DFT results

Within PBEsol ΔSCF on r2SCAN+rVV10 geometries, a C atom (bonded to H, 2 C and Hf; C-C 1.46 Å, C-Hf 2.42 Å) of intact adsorbed HfCp2Cl2 on hydroxylated monoclinic ZrO2(-111), with 4.5 bridging OH per nm² (coverage 0.75 per nm²) (remark: its lab check passed, but had no case like this; partly dissociated, with a bond stretched by over 18%; at best metastable, as a reacted form is lower; a bond of the surface opens) is found to have a C 1s binding energy (referenced to the vacuum level of the adsorbate-free surface, calibrated to one measured line) of 288.25 eV.
A C atom (bonded to 2 H, C and P) of intact adsorbed BuPO3H2 on amorphous SiO2 with 4.1 F atoms/nm² (coverage 0.69 per nm²) was studied in PBEsol ΔSCF on r2SCAN+rVV10 geometries (remark: its lab check passed, but had no case like this; one small patch, and a learned potential made the glass; the surface is metastable, as it has a lower form), where its C 1s binding energy (referenced to the vacuum level of the adsorbate-free surface, calibrated to one measured line) equals 291.74 eV.
Within PBEsol ΔSCF on r2SCAN+rVV10 geometries, a C atom (in CO; bonded to O, and to Al of the surface) of reacted CO2 (split into O (on Al) and CO (on Al)) on clean (111) surface of aluminum (coverage 0.91 per nm²) (remark: its lab check passed, but had no case like this; other products may be lower) is found to have a BE(C 1s) relative to the Fermi edge with single-line experimental calibration of 285.84 eV.
A C atom (in C5H2F5O2; bonded to O and 2 C, and to N of the surface) of reacted hexafluoroacetylacetone (enol) (split into C5H2F5O2 (on Al and N) and F (on Al)) on clean AlN(10-10) surface (coverage 1.08 per nm²) was studied in PBEsol ΔSCF on r2SCAN+rVV10 geometries (remark: its lab check passed, but had no case like this; other products may be lower), where its C 1s binding energy (referenced to the vacuum level of the adsorbate-free surface, calibrated to one measured line) equals 293.03 eV.
Within r2SCAN ΔSCF on r2SCAN+rVV10 geometries, a C atom (bonded to 2 H, and to Cl and Si of the surface) of intact adsorbed CH2 on Si(100)-(2×1), with one Cl on each dimer atom (coverage 0.85 per nm²) (remark: at best metastable, as a reacted form is lower; less sure, as electrons probably drifted into a level that the hole pulls down) is found to have a C 1s binding energy (referenced to the vacuum level of the adsorbate-free surface, calibrated to one measured line) of 291.00 eV.
Within HSE06 ΔSCF on r2SCAN+rVV10 geometries, a C atom (bonded to H, N and 2 C; one of 2 alike) of intact adsorbed SiH3(NiPr2) on TiO2(101) (anatase, clean surface) (coverage 0.86 per nm²) (remark: its lab check passed, but had no case like this) is found to have a C 1s binding energy (referenced to the vacuum level of the adsorbate-free surface, calibrated to one measured line) of 291.16 eV.
A C atom (bonded to H and 2 C, and to Mo of the surface; C-C 1.46 to 1.47 Å, C-surface Mo 2.45 Å) of intact adsorbed (benzene)(1,3-cyclohexadiene)ruthenium on clean (110) surface of molybdenum (coverage 0.89 per nm²) was studied in r2SCAN ΔSCF on r2SCAN+rVV10 geometries (remark: its lab check passed, but had no case like this; partly dissociated, with a bond stretched by over 18%), where its BE(C 1s) relative to the Fermi edge with single-line experimental calibration equals 284.42 eV.
A C atom (bonded to 3 H and C; one of 6 alike) of intact adsorbed SiH2(NHtBu)2 on bare (-111) surface of monoclinic HfO2 (coverage 0.76 per nm²) was studied in HSE06 ΔSCF on r2SCAN+rVV10 geometries (remark: its lab check passed, but had no case like this; at best metastable, as a reacted form is lower), where its C 1s binding energy (referenced to the vacuum level of the adsorbate-free surface, calibrated to one measured line) equals 289.98 eV.
A C atom (in C13H17HfO; bonded to 3 H and C; 1.7 Å above the adsorbate-free surface's top heavy atom) of reacted Hf(MeCp)2Me(OMe) (split into C13H17HfO (on O) and CH3 (on Ru)) on Ru(0001)-(2×2) with 0.25 ML of O in hcp sites (coverage 0.57 per nm²) was studied in RPBE ΔSCF on r2SCAN+rVV10 geometries (remark: its lab check passed, but had no case like this; other products may be lower), where its BE(C 1s) relative to the Fermi edge with single-line experimental calibration equals 284.50 eV.
Within PBEsol ΔSCF on r2SCAN+rVV10 geometries, a C atom (bonded to O and 2 C; one of 2 alike) of intact adsorbed acetylacetone (enol) on bare α-Al2O3 (1-102) substrate (coverage 0.82 per nm²) (remark: at best metastable, as a reacted form is lower; less sure, as electrons probably drifted into a level that the hole pulls down) is found to have a C 1s binding energy (referenced to the vacuum level of the adsorbate-free surface, calibrated to one measured line) of 293.09 eV.
A C atom (in C12H30N4W; bonded to N and 3 C; one of 2 alike) of reacted W(NtBu)2(NMe2)2 (split into C10H24N3W (on N and Ta) and C2H6N (on Ta)) on bare cubic TaN(100), distorted (coverage 0.65 per nm²) was studied in RPBE ΔSCF on r2SCAN+rVV10 geometries (remark: its lab check passed, but had no case like this; the thin slab distorts; the surface is metastable, as it has a lower form; the slab is probably too thin, so it may be 0.4 eV off; other products may be lower; the hole is probably overscreened in this small cell), where its BE(C 1s) relative to the Fermi edge with single-line experimental calibration equals 286.64 eV.
Within r2SCAN ΔSCF on r2SCAN+rVV10 geometries, a C atom (bonded to H, C and N; C-C 1.36 Å, C-N 1.38 Å) of intact adsorbed pyrrole on bare Ge(100) p(2×2) surface with tilted dimers (coverage 0.78 per nm²) (remark: less sure, as electrons probably drifted into a level that the hole pulls down) is found to have a C 1s binding energy (referenced to the vacuum level of the adsorbate-free surface, calibrated to one measured line) of 290.39 eV.